Computed values

When K$_2$PtS$_2$(001) on triclinic HfZrO$_4$(001) [baddeleyite (001)] is calculated with r²SCAN+rVV10 with HSE06 band edges, the valence offset (film less substrate) is 2.94 eV and the conduction offset (film less substrate) is -0.0245 eV.
We ran r²SCAN+rVV10 with HSE06 band edges on P41212 SiO2(101) on Cmc21 Zn2PN3(100) and found that its valence offset (film less substrate) is -2.18 eV and its conduction offset (film less substrate) is 1.16 eV.
When Fm-3m KCl(100) on R-3c IrF3(10-11) is calculated with r²SCAN+rVV10 with HSE06 band edges, the valence offset (film less substrate) is -0.262 eV and the conduction offset (film less substrate) is 3.10 eV.
When Bi$_2$O$_2$Te(112) on TiO$_2$(101) (P4$_2$/mnm), fit 2 is calculated with r²SCAN+rVV10 with HSE06 band edges, the valence offset (film less substrate) is 2.67 eV and the conduction offset (film less substrate) is -0.506 eV.
When MgTiO$_3$(01$\bar{1}$2) on Al$_6$Ge$_5$(10$\bar{1}$1) is calculated with r²SCAN+rVV10 with HSE06 band edges, the valence offset (film less substrate) is -4.05 eV and the conduction offset (film less substrate) is 0.408 eV.
When F-43m CdTe(100) on P4/nmm LaSF(001) is calculated with r²SCAN+rVV10 with HSE06 band edges, the valence offset (film less substrate) is 2.04 eV and the conduction offset (film less substrate) is 0.974 eV.
We ran r²SCAN+rVV10 with HSE06 band edges on SiC(110) (F$\bar{4}$3m) on TiO$_2$(110) (P4$_2$/mnm) and found that its valence offset (film less substrate) is 1.50 eV and its conduction offset (film less substrate) is 0.346 eV.
We ran r²SCAN+rVV10 with HSE06 band edges on RbHgF$_3$(110) on CuInSe$_2$(110) and found that its valence offset (film less substrate) is -1.40 eV and its conduction offset (film less substrate) is 0.0815 eV.
When Ge(111) covered by Cs2PtCl6(111) is calculated with r²SCAN+rVV10 with HSE06 band edges, the valence offset (film less substrate) is -1.21 eV and the conduction offset (film less substrate) is 1.28 eV.
When CaCd$_2$Sb$_2$(0001) on SrTiO$_3$(100) is calculated with r²SCAN+rVV10 with HSE06 band edges, the valence offset (film less substrate) is 2.76 eV and the conduction offset (film less substrate) is 0.00420 eV.
When Fm-3m RbCl(100) on C2/c SrGa4O7(001), fit 2 is calculated with r²SCAN+rVV10 with HSE06 band edges, the valence offset (film less substrate) is -0.402 eV and the conduction offset (film less substrate) is 1.52 eV.
When BeS(110) on KI(110), fit 3 is calculated with r²SCAN+rVV10 with HSE06 band edges, the valence offset (film less substrate) is -0.0518 eV and the conduction offset (film less substrate) is -0.684 eV.
We ran r²SCAN+rVV10 with HSE06 band edges on NaH(100) on Si(111), fit 3 and found that its valence offset (film less substrate) is -1.41 eV and its conduction offset (film less substrate) is 2.37 eV.
When HfSe$_2$(0001) on Si(100), fit 3 is calculated with r²SCAN+rVV10 with HSE06 band edges, the valence offset (film less substrate) is -0.260 eV and the conduction offset (film less substrate) is -0.377 eV.
We ran r²SCAN+rVV10 with HSE06 band edges on BaCO$_3$(101) on Si(100) and found that its valence offset (film less substrate) is -4.01 eV and its conduction offset (film less substrate) is 1.14 eV.
When AlSb(110) on ZrCoBi(110), fit 2 is calculated with r²SCAN+rVV10 with HSE06 band edges, the valence offset (film less substrate) is 0.0840 eV and the conduction offset (film less substrate) is 0.343 eV.